Calculated properties

r²SCAN+rVV10 predicts that Ca2Ge4AsP3 (Pm) (+2.25% shear strain between [010] and [001]) (remark: without LO-TO splitting) has a highest Γ-point phonon frequency of 311 cm-1.
PET-OMat-S (machine-learned potential) gives TaNiP (P63/mmc) (remark: without LO-TO splitting) a highest Γ-point phonon frequency of 487 cm-1.
GGA-PBEsol gives Ag2CuAl (P4mm) (remark: without LO-TO splitting) a highest Γ-point phonon frequency of 266 cm-1.
AM05 gives Ca3N2 (P-3m1) (+2.4% biaxial strain in the (10-10) plane) (remark: without LO-TO splitting) a highest Γ-point phonon frequency of 416 cm-1.